{"formula": "Ti4CNF4", "sg": "P2/m", "xc": "r2SCAN+rVV10, from the optical spectrum", "plasma energy of the free electrons [eV]": 3.49}
{"formula": "NiHgIn₄", "sg": "Cmmm", "case": "wavelength: 633, thickness: 10", "xc": "PBEsol, from the optical spectrum", "plasma energy of the free electrons [eV]": 3.98}
{"formula": "Zr₂CHF", "sg": "P3m1", "xc": "r2SCAN+rVV10, from the optical spectrum", "plasma energy of the free electrons [eV]": 1.79}
{"formula": "Zr3N2S", "sg": "P63/mmc", "xc": "r2SCAN+rVV10, from the optical spectrum", "plasma energy of the free electrons [eV]": 3.22}
{"formula": "CuIn₂Se₄", "sg": "I4̄", "xc": "r2SCAN+rVV10, from the optical spectrum", "plasma energy of the free electrons [eV]": 2.58}
{"formula": "Na₄BaTe₂", "sg": "Pm", "case": "wavelength: 1550, thickness: 10", "xc": "r2SCAN+rVV10, from the optical spectrum", "plasma energy of the free electrons [eV]": 2.07}
{"formula": "ScNi₂In", "sg": "Fm3̄m", "xc": "r2SCAN, from the optical spectrum", "plasma energy of the free electrons [eV]": 5.35}
{"formula": "Zr₂CBi₂", "sg": "R3̄m", "xc": "r2SCAN+rVV10, from the optical spectrum", "plasma energy of the free electrons [eV]": 5.40}
{"formula": "LaAgBi₂", "sg": "P4/nmm", "case": "wavelength: 633, thickness: 10", "xc": "r2SCAN, from the optical spectrum", "plasma energy of the free electrons [eV]": 4.43}
{"formula": "YCuSi", "sg": "P6₃/mmc", "xc": "r2SCAN, from the optical spectrum", "plasma energy of the free electrons [eV]": 2.87}
{"formula": "LiMg₂Ga₃", "sg": "Cmmm", "xc": "r2SCAN, from the optical spectrum", "plasma energy of the free electrons [eV]": 8.92}
{"formula": "LiPdAlSi", "sg": "F4̄3m", "xc": "r2SCAN, from the optical spectrum", "plasma energy of the free electrons [eV]": 4.54}
{"formula": "HfTaB4", "sg": "P6/mmm", "case": "wavelength: 633, thickness: 10", "xc": "r2SCAN, from the optical spectrum", "plasma energy of the free electrons [eV]": 7.43}
{"formula": "shandite-type Pd₃Pb₂S₂", "xc": "r2SCAN+rVV10, from the optical spectrum", "plasma energy of the free electrons [eV]": 1.89}
{"formula": "ThCoP", "sg": "P6̄m2", "xc": "r2SCAN, from the optical spectrum", "plasma energy of the free electrons [eV]": 2.88}
{"formula": "HgNb₃S₆", "sg": "P6̄m2", "case": "wavelength: 555, thickness: 200", "xc": "r2SCAN, from the optical spectrum", "plasma energy of the free electrons [eV]": 2.66}